[DFT (r2SCAN)] amorphous indium gallium zinc oxide with an atomic ratio of In:Ga:Zn = 1:3:2, O atom (bonded to 1 In, 2 Ga and 1 Zn; 2.87 Å from the defect) at an O vacancy holding one H (charge -1; as H on metal; the missing O was bonded to 3 Ga and 1 Zn; nearest metals Ga at 2.0 Å, Ga at 2.2 Å, Ga at 2.4 Å, Zn at 2.4 Å and Ga at 3.0 Å) (remark: such values missed their lab check; a learned potential made the glass; it may ionize in a larger cell; metals trap two of the electrons, and in HSE06 such forms are almost never as stable as charge +1; includes a lasting rearrangement of the glass): quadrupole coupling C_Q of ¹⁷O = 3.25 MHz, field-gradient asymmetry η = 0.88
[transition-state theory on r²SCAN+rVV10] unpassivated, adsorbate-free p(2x2) Si₀.₅Ge₀.₅(100) with buckled surface dimers, PH3 adsorbed, surface cell area 1.22 nm² (remark: not checked against measurements; one random arrangement of the alloy): Arrhenius activation energy of molecular desorption (250 °C) = 1.14 eV, log10 of the prefactor of molecular desorption in s⁻¹ (250 °C) = 15.7, log10 of the rate constant of molecular desorption in s⁻¹ (150 °C) = 2.1, log10 of the rate constant of molecular desorption in s⁻¹ (250 °C) = 4.7, log10 of the rate constant of molecular desorption in s⁻¹ (350 °C) = 6.4, log10 of the rate constant of molecular desorption in s⁻¹ (450 °C) = 7.7
[hybrid DFT (HSE06)] beta-Si₃N₄ (#176), Taᵢ center, charge 0, spin 1/2, about S6 symmetry, nucleus: Ta with 6 N at 2.44 Å and 6 Si at 2.76 Å, part of the defect and with the most spin: net spin on the atom (in its Voronoi cell) = 0.764 electrons, net s spin on the atom (in its PAW sphere) = 0.455 electrons, net p spin on the atom (in its PAW sphere) = -0.003 electrons, net d spin on the atom (in its PAW sphere) = 0.493 electrons
[r²SCAN+rVV10] bare GaN(10-10), Br atom (bonded to Ga of the surface) of reacted HBr (split into Br (on Ga) and H (on N)), coverage 1.01 per nm² (remark: other products may be lower): bond length Br-Ga (to the surface) = 2.32 Å, height above the adsorbate-free surface's top heavy atom = 2.3 Å